First-principles data

r2SCAN+rVV10 gives Fm-3m TaN(100) on Pm-3m SrTiO3(100) a shortest nearest-neighbor distance across the interface of 2.06 angstrom and an interface dipole of -0.78 eV.

r2SCAN+rVV10 with HSE06 band edges gives Fm-3m CaO(100) covered by Fm-3m Yb(100) (remark: this method failed a lab check: a barrier's change between two metals on one substrate) a barrier height ΦBn of 0.47 eV and a barrier height ΦBp of 4.85 eV.

r2SCAN+rVV10 gives I-4 ZnGa2Se4(100) with a P-6m2 MoP(0001) overlayer a shortest nearest-neighbor distance across the interface of 2.46 angstrom and an interface dipole of -1.48 eV.

r2SCAN+rVV10 predicts that Pm-3m LaPd3(100) on Pbam PbZrO3(001) has a shortest nearest-neighbor distance across the interface of 2.53 angstrom and an interface dipole of 0.69 eV.

r2SCAN+rVV10 with HSE06 band edges gives the Ti-terminated CaTiO3(010)–NiAl(110) interface a barrier height ΦBn of 0.44 eV.

r²SCAN gives largely disordered AlCd on an amorphous HfO2 substrate (remark: a learned potential made the glass; this method failed its lab check) an effective work function of 3.657 eV.

r2SCAN+rVV10 predicts that P6222 TaGe2(0001) on R-3m PdCoO2(0001) has a work of separation per unit area of 5.27 J m-2, a shortest nearest-neighbor distance across the interface of 2.49 angstrom and a work function of TaGe2 minus that of PdCoO2 of -0.02 eV.

r2SCAN+rVV10 with HSE06 band edges gives the Fm-3m CdO(100)/P3_221 SiO2(01-11) heterointerface a valence band offset (CdO relative to SiO2) of 1.92 eV and a conduction band offset (CdO relative to SiO2) of -5.07 eV.